gaseous BeI, name: beryllium monoiodide; ωB97M-V//ωB97X-D3(BJ); contribution of beryllium 2s atomic orbitals to the molecular orbital holding the excess electron in the relaxed anion 72 %; contribution of iodine 5p atomic orbitals to the molecular orbital holding the excess electron in the relaxed anion 16 %; residual weight of the relaxed anion's extra-electron orbital after projecting out the occupied free-atom shells 10 %; RMS radius of the excess-electron orbital in the relaxed anion 2.2 angstrom
gaseous BeF, name: beryllium monofluoride; ωB97M-V//ωB97X-D3(BJ); contribution of beryllium 2s atomic orbitals to the molecular orbital holding the excess electron in the relaxed anion 79 %; residual weight of the relaxed anion's extra-electron orbital after projecting out the occupied free-atom shells 17 %; RMS radius of the excess-electron orbital in the relaxed anion 2.1 angstrom
gaseous BeS, name: beryllium monosulfide; ωB97M-V//ωB97X-D3(BJ); contribution of beryllium 2s atomic orbitals to the molecular orbital holding the excess electron in the relaxed anion 60 %; contribution of sulfur 3p atomic orbitals to the molecular orbital holding the excess electron in the relaxed anion 15 %; residual weight of the relaxed anion's extra-electron orbital after projecting out the occupied free-atom shells 22 %; RMS radius of the excess-electron orbital in the relaxed anion 1.9 angstrom